Computed values

Pt-for-Se substitution in a freestanding 2H-phase MoSe₂ monolayer by hybrid DFT (HSE06) (remark: such sites, shapes and spins missed their lab check) → spin magnetic moment per supercell, charge state +1 1 μ_B, Pt–Mo bond length to the nearest neighbor (q = +1) 2.60 Å, Bader charge of Pt for the defect in charge state +1 -0.47 e, spin magnetic moment per supercell, charge state 0 0.0 μ_B, Pt–Mo bond length to the nearest neighbor (q = 0) 2.62 Å, Bader charge of Pt for the defect in charge state 0 -0.49 e
V_O–N complex near the a-SiO₂/a-InGaZnO₄ interface, at a depth of 6.4 Å in amorphous InGaZnO₄ from interface 1 by hybrid DFT (HSE06) (remark: one site in one model) → net spin magnetic moment in charge state +2 1 μ_B, shortest bond distance from the N atom, to a neighbouring O, charge state +2 1.334 Å, Q(N) from IAO analysis, charge state +2 -0.30 e, largest Hirshfeld-projected spin on any one atom, an N atom, charge state +2 0.61 μ_B
Ga on B's site in free-standing monolayer h-BN by hybrid DFT (HSE06) (remark: such sites, shapes and spins missed their lab check) → spin magnetic moment per supercell, charge state 0 0.0 μ_B, Ga–N bond length to the nearest neighbor (q = 0) 1.77 Å, Bader charge of Ga for the defect in charge state 0 1.69 e, spin magnetic moment per supercell, charge state -1 1 μ_B, Ga–N bond length to the nearest neighbor (q = -1) 1.88 Å, Bader charge of Ga for the defect in charge state -1 1.13 e
O vacancy decorated with NH near the interface of amorphous HfO₂ on amorphous InGa₃Zn₂O₈, at a depth of 0.7 Å in amorphous InGa₃Zn₂O₈ from interface 1 by hybrid DFT (HSE06) (remark: one site in one model) → net spin magnetic moment in charge state 0 0.00 μ_B